Calculated properties

Within DFT-r2SCAN, orthorhombic MgCd4SeTe4 (Imm2, no. 44) is found to have a ΔHf of -0.7 eV per atom.

Within r2SCAN+rVV10, Zr2TiTe6 (C2/m) is found to have a ΔHf of -1.0 eV per atom.

tetragonal LuZr4 (I4/m, no. 87) was studied in rev-vdW-DF2 (remark: doubtful: it includes the strain energy of another functional's geometry), where its ΔHf equals 0.1 eV per atom.

cubic Sc3AlO (Pm-3m, no. 221) was studied in RPA@r2SCAN, where its ΔHf equals -1.5 eV per atom.

Within optB86b-vdW, tetragonal W2Ir3Zn (P4/mmm, no. 123) is found to have a ΔHf of -0.3 eV per atom.

Within TPSS, orthorhombic La2AlSi (Amm2, no. 38) (remark: doubtful: it includes the strain energy of another functional's geometry) is found to have a ΔHf of -0.6 eV per atom.

Within r2SCAN+SOC, tetragonal SrYZn (I4/mmm, no. 139) is found to have a ΔHf of -0.1 eV per atom.

Within MACE-MPA-0 (machine-learned potential), SrPbMgO2ICl (Cm) is found to have a ΔHf of -2.0 eV per atom.

Within WC, orthorhombic V4NiPd (Cmmm, no. 65) (remark: doubtful: it includes the strain energy of another functional's geometry) is found to have a ΔHf of -0.2 eV per atom.

Ga3AlAs2Sb2 (Pmm2) was studied in DFT-HSE06, where its ΔHf equals -0.3 eV per atom.

Within DFT-HSE06, trigonal TaV2N3 (P31m, no. 157) is found to have a ΔHf of -0.8 eV per atom.

tetragonal CaPtN (P42/mmc, no. 131) was studied in DFT-r2SCAN, where its ΔHf equals -0.8 eV per atom.

Within DFT (LDA), orthorhombic Hf3ZrCN3 (Pmmm, no. 47) (remark: doubtful: it includes the strain energy of another functional's geometry) is found to have a ΔHf of -2.0 eV per atom.

Within DFT-PBEsol, rhombohedral Mg2Cd2S3Se (R3m, no. 160) is found to have a ΔHf of -1.0 eV per atom.

hexagonal hafnium diphosphide (HfP2) (P6/mmm, no. 191) was studied in RPA@r2SCAN, where its ΔHf equals -0.1 eV per atom.

Within DFT-r2SCAN, monoclinic GaBiS3 (P21/m, no. 11) is found to have a ΔHf of -0.5 eV per atom.

barium monoferrite (BaFe2S4) was studied in DFT-PBEsol, where its ΔHf equals -1.0 eV per atom.

tetragonal TiV2Sb (P42/mmc, no. 131) was studied in SevenNet-0 (machine-learned potential), where its ΔHf equals -0.2 eV per atom.

Within DFT-PBEsol, tetragonal Mg9InAl2 (P4/mmm, no. 123) is found to have a ΔHf of 0.0 eV per atom.

Within MACE-MPA-0 (machine-learned potential), Cu4Zn2Al (I4/mmm) is found to have a ΔHf of 0.0 eV per atom.

Within DFT (LDA), rhombohedral MgCrH6 (R-3, no. 148) (remark: doubtful: it includes the strain energy of another functional's geometry) is found to have a ΔHf of 0.1 eV per atom.

trigonal SrInGeH (P3m1, no. 156) was studied in DFT-r2SCAN, where its ΔHf equals -0.5 eV per atom.

Within DFT (LDA), monoclinic InScGaAl2N5 (Cm, no. 8) (remark: doubtful: it includes the strain energy of another functional's geometry) is found to have a ΔHf of -1.3 eV per atom.

Within DFT-r2SCAN, La3NAs2 (Immm) is found to have a ΔHf of -1.6 eV per atom.

monoclinic CdHg4SeS2Te2 (Cm, no. 8) was studied in optB88-vdW, where its ΔHf equals -0.3 eV per atom.

cubic Ba2RuAlO6 (Fm-3m, no. 225) was studied in rev-vdW-DF2 (remark: not the ground state; doubtful: it includes the strain energy of another functional's geometry), where its ΔHf equals -2.5 eV per atom.

cubic Cs2KLaI6 (Fm-3m, no. 225) was studied in r2SCAN+D3(BJ), where its ΔHf equals -2.0 eV per atom.

tetragonal TaTiSb (P4/nmm, no. 129) was studied in DFT-PBEsol, where its ΔHf equals -0.1 eV per atom.

Within DFT-PBEsol, rhombohedral In6GaAs7 (R3m, no. 160) is found to have a ΔHf of -0.2 eV per atom.

tetragonal Sr2Sc2O5 (P4/mmm, no. 123) was studied in SCAN+rVV10, where its ΔHf equals -3.5 eV per atom.

Within BEEF-vdW, BeTe (P42/mnm) is found to have a ΔHf of -0.3 eV per atom.

Within MS-PBEl, cubic TaMoCo4 (F-43m, no. 216) (remark: doubtful: a missing or small moment may come from starting with too little spin, or none) is found to have a ΔHf of 0.0 eV per atom.